Simulation summary

GeSi2O6 (C2) / r2SCAN+rVV10 / splitting between the lowest and next conduction bands at the conduction band minimum: 3.79 eV / minimum energy spacing between the highest and second-highest valence bands near the band edge: 0.09 eV / minimum eigenvalue of the hole effective-mass tensor: 3.26 m₀ / largest principal effective mass of holes: 12.78 m₀ / depth of the highest opposite-spin valence state below the valence band maximum: 0.00 eV / vertical energy spacing from the valence band edge to the next band below: 0.31 eV
BaSrCdMoO6 (P21) / r2SCAN+rVV10 / splitting between the lowest and next conduction bands at the conduction band minimum: 0.29 eV / minimum energy spacing between the highest and second-highest valence bands near the band edge: 0.00 eV / minimum eigenvalue of the hole effective-mass tensor: 1.44 m₀ / largest principal effective mass of holes: 1.98 m₀ / depth of the highest opposite-spin valence state below the valence band maximum: 0.00 eV / vertical energy spacing from the valence band edge to the next band below: 0.01 eV
TlGa3(BO3)4 (R-3c) / r2SCAN+rVV10 / splitting between the lowest and next conduction bands at the conduction band minimum: 1.20 eV / minimum energy spacing between the highest and second-highest valence bands near the band edge: 0.02 eV / minimum eigenvalue of the hole effective-mass tensor: 2.50 m₀ / largest principal effective mass of holes: 5.64 m₀ / depth of the highest opposite-spin valence state below the valence band maximum: 0.00 eV / vertical energy spacing from the valence band edge to the next band below: 0.20 eV
DyAlO3 (Pnma) / r2SCAN+rVV10 / splitting between the lowest and next conduction bands at the conduction band minimum: 0.30 eV / minimum energy spacing between the highest and second-highest valence bands near the band edge: 0.00 eV / minimum eigenvalue of the hole effective-mass tensor: 1.75 m₀ / largest principal effective mass of holes: 4.06 m₀ / depth of the highest opposite-spin valence state below the valence band maximum: 0.00 eV / vertical energy spacing from the valence band edge to the next band below: 0.01 eV
Ac3TaO7 (Cmcm) / r2SCAN+rVV10 / splitting between the lowest and next conduction bands at the conduction band minimum: 0.36 eV / minimum energy spacing between the highest and second-highest valence bands near the band edge: 0.00 eV / minimum eigenvalue of the hole effective-mass tensor: 1.40 m₀ / largest principal effective mass of holes: 6.32 m₀ / depth of the highest opposite-spin valence state below the valence band maximum: 0.00 eV / vertical energy spacing from the valence band edge to the next band below: 0.23 eV
La4O4SeS2 (Amm2) / r2SCAN+rVV10 / splitting between the lowest and next conduction bands at the conduction band minimum: 0.77 eV / minimum energy spacing between the highest and second-highest valence bands near the band edge: 0.10 eV / minimum eigenvalue of the hole effective-mass tensor: 0.64 m₀ / largest principal effective mass of holes: 3.47 m₀ / depth of the highest opposite-spin valence state below the valence band maximum: 0.00 eV / vertical energy spacing from the valence band edge to the next band below: 0.20 eV
Ba2Sr4Cd3Mo3O18 (P-3) / r2SCAN+rVV10 / splitting between the lowest and next conduction bands at the conduction band minimum: 0.10 eV / minimum energy spacing between the highest and second-highest valence bands near the band edge: 0.01 eV / minimum eigenvalue of the hole effective-mass tensor: 1.31 m₀ / largest principal effective mass of holes: 1.37 m₀ / depth of the highest opposite-spin valence state below the valence band maximum: 0.00 eV / vertical energy spacing from the valence band edge to the next band below: 0.06 eV
BaSnF6 (R-3) / r2SCAN+rVV10 / splitting between the lowest and next conduction bands at the conduction band minimum: 4.46 eV / minimum energy spacing between the highest and second-highest valence bands near the band edge: 0.00 eV / minimum eigenvalue of the hole effective-mass tensor: 9.06 m₀ / largest principal effective mass of holes: 27.53 m₀ / depth of the highest opposite-spin valence state below the valence band maximum: 0.00 eV / vertical energy spacing from the valence band edge to the next band below: 0.11 eV